## TeAsI (P2$_1$/m), under biaxial strain of +1.2% in the (100) plane
DFT (LDA) results
mean electron mass: 0.22 m_e

## Ca$_8$BiAsTe$_4$Br$_2$ (C222)
DFT-PBEsol results
mean electron mass: 0.31 m_e

## Al$_5$P$_2$AsSb$_2$ (I-4m2)
DFT (r2SCAN) results
mean electron mass: 0.34 m_e

## Au2ZnGeS4 (Pmn21)
DFT (LDA) results
mean electron mass: 0.37 m_e

## Pb$_2$Cd$_4$Se$_3$Te$_3$ (Cm), P = 3 GPa
r²SCAN-L results
mean electron mass: 0.49 m_e

## Cs$_2$RbLaF$_6$ (Fm-3m)
BLYP results
mean electron mass: 0.50 m_e

## Ti$_2$RuNiBi$_2$ (I-42d), under biaxial strain of -0.8% in the (001) plane
hybrid DFT (HSE06) results
mean electron mass: 0.74 m_e

## K$_3$Na$_2$AuO$_2$Te (P-4m2)
r²SCAN+D4 results
mean electron mass: 1.02 m_e